Cu2O(111), initially unterminated, after 0.8 O/nm² were exchanged for 2 Cl each, 1.24 nm² cell by r2SCAN+rVV10 (remark: a rebuilt layer, which a real surface needn't reach; from a provisional projection; its electronic state is in doubt) => mean Cl-Cu ICOHP (added Cl bonded to 2 Cu) -2.29 eV, mean Cl-Cu bond order ICOBI (added Cl bonded to 2 Cu) 0.34
Ti2N [P42/mnm], interstitial P atom, P takes a site of N and pushes that atom out, under 1 bar of P2, if no compound forms by RPBE on rescaled r2SCAN geometries (remark: not checked against measurements; the lowest interstitial has a host atom off its site, which may take a high barrier to reach; in the undisturbed crystal it would dissolve less, bind to vacancies more strongly and perhaps move faster) => log10 of the solubility in P atoms per host atom (100 °C) -5.8, log10 of the solubility in P atoms per host atom (400 °C) -5.3, log10 of the solubility in P atoms per host atom (800 °C) -5.0
Ta5N6 [P63/mcm], Be replacing Ta, the lowest of the inequivalent sites by DFT (r2SCAN) => Bader charge of Be 1.74 e, magnetic moment of Be 0 μB, relaxation volume -3.7 Å³, shortest Be-N distance 1.70 Å
elementary step Rh(CH2CHCH2)(CO)* → Rh(CO)* + CH2CHCH2* on RhAl(110) (Al/Rh termination) precovered with 4.9 AlCl per nm², 1.01 nm² cell by harmonic transition-state theory on rev-vdW-DF2 (remark: this method missed its lab check on clean surfaces' barriers; an adsorbed state may be short-lived) => log10 of the forward rate constant in s⁻¹ (200 °C) 7.6, log10 of the forward rate constant in s⁻¹ (300 °C) 8.6, log10 of the forward rate constant in s⁻¹ (400 °C) 9.3
amorphous In-Ga-Zn oxide (In:Ga:Zn = 2:1:1), In atom (bonded to 5 O; 3.70 Å from the defect) at an O vacancy (charge +2; the missing O was bonded to 1 In and 2 Ga; nearest metals Ga at 1.7 Å, Ga at 2.2 Å, In at 2.3 Å, Zn at 3.1 Å and In at 3.3 Å) by HSE06 on r2SCAN geometries (remark: such values missed their lab check, which had only other elements; a learned potential made the glass; includes a lasting rearrangement of the glass) => quadrupole coupling C_Q of ¹¹⁵In 131 MHz
fluorinated anatase TiO2(101), with 5.2 terminal F and 5.2 bridging F per nm², recoil ejection of O from the surface, kick along the outward normal to the O atom, which has 3 O-Ti bonds to the surface and lies 1.99 Å below the highest atom, 1.16 nm² cell at 0 K, one trajectory after a recoil of 11.64 eV by r2SCAN molecular dynamics => rise of the O (at 61.01 fs) 3.50 Å, rise of the O (at 88.01 fs) 4.03 Å
the gas-phase protolysis SiH2I2 + (CH3)3CNH2 → SiHI2NHC(CH3)3 + H2 by r2SCAN-D4//ωB97X-D3(BJ) => reaction enthalpy at 298 K -62.3 kJ/mol
non-crystalline In-Ga oxide of metal composition In:Ga = 3:1, O atom (bonded to 4 In; 3.58 Å from the defect) at an O vacancy holding two H (charge +2; as one H on metal and a hydroxyl; the missing O was bonded to 4 In; nearest metals In at 2.2 Å, In at 2.2 Å, In at 2.2 Å, In at 2.7 Å and In at 3.8 Å) by HSE06 on r2SCAN geometries (remark: such values missed their lab check; a learned potential made the glass) => quadrupole coupling C_Q of ¹⁷O -1.05 MHz